## Ni$_{4}$Co (I4/m)
r²SCAN results
density of states within about 0.4 eV of the Fermi energy: 1.109 states/eV per atom
DOS spin polarization near E$_{F}$: -72.28 %
isotropic shear modulus μ (Hill approximation): 100.5 GPa
modulus of elasticity (Hill average): 261.5 GPa
second-order elastic constant C$_{11}$: 337.2 GPa
second-order elastic constant C$_{12}$: 153.9 GPa